Computed values

According to HSE, molybdenum at the lead position in orthorhombic lead zirconium oxide in Pbam (Wyckoff position 4h, coordinated by 8 O at 2.73 Å on average) (remark: this charge state isn't settled) has a nearest-neighbor Mo-O distance (charge state -2) of 2.14 Å, a displacement of Mo from the lattice site in charge state -2 of 1.36 Å, a nearest-neighbor Mo-O distance (charge state -4) of 2.16 Å and a displacement of Mo from the lattice site in charge state -4 of 1.45 Å.